First-principles data

## bare Cu(111), surface Cu atom (bonded to 9 Cu, and to Si of the adsorbate; level with the adsorbate-free surface's top heavy atom; Cu-Cu 2.49 to 2.58 Å, Cu-adsorbate Si 2.31 Å; one of 2 alike) beside the adsorbed product of the step SiMe3* → SiMe2* + Me* (earlier: SiMe3(NMe2) dissociates at its bond to NMe2), coverage 1.14 per nm²
r2SCAN on r2SCAN+rVV10 geometries results
remark: the product may have lower forms
net Bader charge of the copper atom in the ground state: -0.17 e
atoms-in-molecules (AIM) charge on Cu with the core vacancy present and its charge counted: 0.36 e
range of initial-state Cu 2p3/2 core-level shifts among like atoms (max − min): 0.06 eV